Calculated properties

Calculations on SrAl2O4 (strontium monoaluminate) (space group #5) (-1.5% biaxial strain parallel to (010)) with PBEsol yield an εs of 13.0.

With r²SCAN, we obtain for Rb4TlF5 (space group I4) an εs of 10.4.

With PBEsol, we obtain for LuAc3O4Se2 (space group #8) an εs of 15.8.

With r²SCAN, we obtain for SnMoO4 (space group #198) (-1.5% biaxial strain parallel to (001)) an εs of 16.8.

With PBEsol, we obtain for ZnBa2F6 (space group #164) (+0.75% [0001] uniaxial strain) an εs of 16.3.

Calculations on ZnCu2Cl4 (space group #121) with PBEsol yield an εs of 6.2.

Calculations on K2PdF6 (potassium hexafluoropalladate(IV)) (space group #164) with PBEsol yield an εs of 7.7.

With r²SCAN, we obtain for OsNbLiSi (space group #216) an εs of 39.3.

With PBEsol+D3(BJ), we obtain for wurtzite MgSe (space group P63mc) (+2% biaxial strain in the (0001) plane) an εs of 7.3.

Calculations on Na3AsSe4 (space group #121) (at the lattice parameters of Na3SbSe4) with PBEsol yield an εs of 7.8.

With PBEsol, we obtain for IrCsS2 (space group #194) an εs of 12.2.

With r²SCAN, we obtain for CdAuCsSe2 (space group #67) (-0.75% biaxial strain parallel to (001)) an εs of 9.9.

Calculations on CaBa2B2Te2Se4 (space group #2) with r²SCAN yield an εs of 11.1.

Calculations on Cd3MgS3Se (space group #6) with PBEsol (remark: doubtful) yield an εs of 9.0.

With r²SCAN, we obtain for HfZn6O8 (space group #225) (remark: doubtful: two programs disagree under PBEsol) an εs of 25.0.

Calculations on Ga4CN2O (space group #121) (at the lattice parameters of Al4CN2O) with PBEsol yield an εs of 10.6.